Within DFT (r2SCAN), BaSn2BrF5 (space group P4mm) is found to have a net magnetization of 0.00 μB/atom.
Within optB86b-vdW, Nb2NS2 (space group P-3m1) is found to have a net magnetization of 0.00 μB/atom.
Within DFT (r2SCAN), DyOsB2 (space group Pnma) (remark: 4f moments left out) is found to have a net magnetization of 0.00 μB/atom.
Within DFT (r2SCAN), Sc2Pd6H (space group P4/mmm) is found to have a net magnetization of 0.00 μB/atom.
Within DFT (r2SCAN), RaVS3 (space group P6_3/mmc) is found to have a net magnetization of 0.20 μB/atom.
KAsTe2 (space group R-3m) was studied in r²SCAN+rVV10, where its net magnetization equals 0.00 μB/atom.
Within r²SCAN+rVV10, LaAgSiS4 (space group I-4) is found to have a net magnetization of 0.00 μB/atom.
Within DFT (PBEsol), LiMgHg5 (space group P4/mmm) is found to have a net magnetization of 0.00 μB/atom.
CsTaWN4 (space group P31c) was studied in DFT (r2SCAN), where its net magnetization equals 0.00 μB/atom.
KLuMgS3 (space group Cmcm) was studied in HSE06+D3, where its net magnetization equals 0.00 μB/atom.
MgZn7 (space group P-6m2) was studied in DFT (r2SCAN), where its net magnetization equals 0.00 μB/atom.
WMo2O9 (space group Amm2) was studied in r²SCAN+D4, where its net magnetization equals 0.00 μB/atom.
Within hybrid DFT (HSE06), AgSbTe2 (space group R-3m) is found to have a net magnetization of 0.00 μB/atom.
mercuric fluorosilicate (HgSiF6) (space group R-3) was studied in DFT (r2SCAN), where its net magnetization equals 0.00 μB/atom.
Y3AsS2 (space group R-3m) was studied in DFT (r2SCAN), where its net magnetization equals 0.00 μB/atom.
Within hybrid DFT (HSE06), CaBiO2Cl (space group P21/m) is found to have a net magnetization of 0.00 μB/atom.